With PBE+D3(BJ), we obtain for Ti₄S₇Te (Pm, #6) (under biaxial strain of +1% in the (001) plane) a cell length a of 5.868 Å, a b of 3.326 Å, a cell parameter along the c axis of 12.03 Å, a calculated density of 3.843 g/cm³, an average nearest-neighbor distance ⟨dNN⟩ of 2.428 Å and a shortest Ti–neighbor distance in the first coordination shell of 2.346 Å.

Calculations on Ti₅NbN₆ (P3̄m1, #164) with DFT-PBEsol yield a ΔEf of -1.83 eV per atom.